Au7In2Ga2 [C2/m]; MGGAC; calculated band gap 0.00 eV
K2In3 [I4/mmm]; r2SCAN+D3(BJ)-ATM; calculated band gap 0.42 eV
CoRu$_{2}$Ni$_{2}$ [I4mm]; DFT-r2SCAN; calculated band gap 0.00 eV
Pd$_{2}$In$_{3}$ [P-3m1], +2.4% equibiaxial strain in (0001); DFT-PBEsol; calculated band gap 0.00 eV